- Pt₃S₂Se₈Zr₂ (No. 164), Cl atom occupying a S lattice site, 1/6 substitution: PBE+D3(BJ) energy of substitution -0.2 eV
- MgZnSi2N4 (Pc), neutral Mg vacancy, 32-atom cell: PBEsol+U cell spin magnetic moment 2 μB, largest single-site spin moment (m_max) 0.283 μB
- TaNb2Ru9 (P-3m1), (0001) surface, 20.0 Å film: PW91 DOS within ~0.2 eV of EF 1.081 states/eV per atom
- BiF₅ (bismuth pentafluoride) (No. 87): PBE+D3 computed bandgap energy 2.1 eV
- kyawthuite (bismuth antimonate), neutral Bi antisite on the Sb site, 36 atoms/cell: DFT (r2SCAN) average outward movement of the atoms coordinating the defect site 0.103 Å, largest displacement magnitude among host-lattice atoms 0.134 Å
- STeW (No. 164), two-dimensional (2D) nanosheet, 1 layer thick: PW91 (remark: doubtful: it includes the strain energy of another functional's geometry) enthalpy of formation -0.4 eV/atom
- ordered Zr₀.₅Ti₀.₅Si (No. 26), Al atom occupying a Si lattice site (next to 2 Si, 3 Ti and 4 Zr), 1/16 substitution: MACE-MPA-0 (machine-learned potential) energy of substitution 0.9 eV
- ordered ScAl₀.₅In₀.₅O₃ (No. 146): DFT (PBE) (remark: doubtful) directional harmonic mean hole mass ⟨1/mh*⟩⁻¹ 1.858 m_0